TiTaMo2 in P4/mmm was studied in DFT-HSE06, where its D(E) averaged from about 0.4 eV below to about 0.4 eV above E_F equals 1.041 states/eV per atom.
Zn_Mn (site 1 of 2) in Co4Mn3Si in I4/mmm (1 in 12) was studied in DFT-PBEsol, where its D(E) averaged from about 0.4 eV below to about 0.4 eV above E_F equals 0.636 states/eV per atom, its spin polarization near the Fermi level equals 72.04 %, its net spin magnetisation per cell equals 47.13 μ_B and its largest local spin magnetic moment μ_spin equals 2.817 μ_B.
A sheet of PdTeI2 was studied in DFT-PBEsol, where its D(E) averaged from about 0.4 eV below to about 0.4 eV above E_F equals 0.175 states/eV per atom.
Within rev-vdW-DF2, Fe substituting for Pt in Pt in Fm-3m (1 in 27) (remark: doubtful) is found to have a D(E) averaged from about 0.4 eV below to about 0.4 eV above E_F of 1.410 states/eV per atom and a net spin magnetisation per cell of 5.231 μ_B.
Mn2Ge in P63/mmc was studied in DFT-HSE06, where its D(E) averaged from about 0.4 eV below to about 0.4 eV above E_F equals 0.562 states/eV per atom, its spin polarization near the Fermi level equals -50.72 % and its largest local spin magnetic moment μ_spin equals 4.252 μ_B.
Ni_P^0 in Ni2PO5 in Fddd (32-atom cell) was studied in DFT-HSE06, where its D(E) averaged from about 0.4 eV below to about 0.4 eV above E_F equals 0.070 states/eV per atom, its spin polarization near the Fermi level equals 33.61 %, its net spin magnetisation per cell equals 2.999 μ_B and its largest local spin magnetic moment μ_spin equals 1.778 μ_B.
Within r²SCAN+SOC, Si_Ga^0 in GaPtSi in F-43m (48-atom cell) (remark: doubtful) is found to have a D(E) averaged from about 0.4 eV below to about 0.4 eV above E_F of 0.327 states/eV per atom.
Within DFT-PBEsol, V_Cu^0 (next to 3 Al and 9 Cu) in AlCu3Pt in R3m (35-atom cell) is found to have a D(E) averaged from about 0.4 eV below to about 0.4 eV above E_F of 0.403 states/eV per atom.
Within TM, Au substituting for Ni (next to 4 Ni, 4 Pd and 4 Pt) in FePtPd2Ni4 in Pmmm (1 in 16) is found to have a D(E) averaged from about 0.4 eV below to about 0.4 eV above E_F of 1.021 states/eV per atom, a spin polarization near the Fermi level of -49.29 %, a net spin magnetisation per cell of 26.33 μ_B and a largest local spin magnetic moment μ_spin of 3.054 μ_B.
Within rVV10, Sb_S in UPS in P4/nmm (25% Sb) is found to have a D(E) averaged from about 0.4 eV below to about 0.4 eV above E_F of 1.573 states/eV per atom, a spin polarization near the Fermi level of 79.68 %, a net spin magnetisation per cell of 8.54 μ_B and a largest local spin magnetic moment μ_spin of 2.247 μ_B.
V_Au^0 (site 4 of 5) in In6Au5Sb4 in P1 (30-atom cell) was studied in DFT-PBEsol, where its D(E) averaged from about 0.4 eV below to about 0.4 eV above E_F equals 0.403 states/eV per atom.
PtV3Hf2 in R-3m was studied in DFT-HSE06, where its D(E) averaged from about 0.4 eV below to about 0.4 eV above E_F equals 0.578 states/eV per atom.
Neutral vanadium on the Mo site (site 1 of 4) in Mo5V3N8 in P2/m (32-atom cell) was studied in DFT-r2SCAN, where its D(E) averaged from about 0.4 eV below to about 0.4 eV above E_F equals 0.324 states/eV per atom.
Sb substituting for Se (site 1 of 9) in Hf5Se9Te in P3m1 (1 in 27) was studied in rMS-RPBEl, where its D(E) averaged from about 0.4 eV below to about 0.4 eV above E_F equals 0.205 states/eV per atom.
Within AM05, Cu_Ru in RuVNb4 in P4/mmm (1 in 4) is found to have a D(E) averaged from about 0.4 eV below to about 0.4 eV above E_F of 1.049 states/eV per atom.
Within rev-vdW-DF2, Sb_Se (site 3 of 5) in ordered HfSe1.25Te0.75 in P3m1 (1 in 15) (remark: doubtful: the average over energy may be far from the value at the Fermi level itself, and can even change the other way) is found to have a D(E) averaged from about 0.4 eV below to about 0.4 eV above E_F of 0.263 states/eV per atom.
Within DFT-HSE06, a vanadium-for-Ti substitution (site 1 of 4) in Al11ZnTi4 in P4mm (12.5% V) is found to have a D(E) averaged from about 0.4 eV below to about 0.4 eV above E_F of 0.269 states/eV per atom.
Sn_Si in Al4Pd2LaSi in P4/nmm (1 in 4) was studied in DFT-HSE06, where its D(E) averaged from about 0.4 eV below to about 0.4 eV above E_F equals 0.292 states/eV per atom.
A neutral Si vacancy (next to 4 Ge) in Ge7Si5C2 in R3m (42-atom cell) was studied in DFT (LDA), where its D(E) averaged from about 0.4 eV below to about 0.4 eV above E_F equals 0.165 states/eV per atom.
Within DFT-r2SCAN, Sn_Ta in ZnNi6Ta in P4/mmm (1 in 4) is found to have a D(E) averaged from about 0.4 eV below to about 0.4 eV above E_F of 0.615 states/eV per atom, a spin polarization near the Fermi level of -37.24 %, a net spin magnetisation per cell of 3.303 μ_B and a largest local spin magnetic moment μ_spin of 0.402 μ_B.
Within SCAN+rVV10, V_Al^0 in Al4Ni2PtCo in I4/mmm (32-atom cell) is found to have a D(E) averaged from about 0.4 eV below to about 0.4 eV above E_F of 0.326 states/eV per atom, a spin polarization near the Fermi level of 6.11 %, a net spin magnetisation per cell of 6.177 μ_B and a largest local spin magnetic moment μ_spin of 1.358 μ_B.
NiCrGe in Cmcm was studied in DFT-PBEsol, where its D(E) averaged from about 0.4 eV below to about 0.4 eV above E_F equals 0.664 states/eV per atom and its largest local spin magnetic moment μ_spin equals 2.279 μ_B.
Ti4Pd in I4/mmm was studied in mBEEF, where its D(E) averaged from about 0.4 eV below to about 0.4 eV above E_F equals 1.234 states/eV per atom.
Ca5In2 in C2/c was studied in r²SCAN+SOC, where its D(E) averaged from about 0.4 eV below to about 0.4 eV above E_F equals 0.566 states/eV per atom.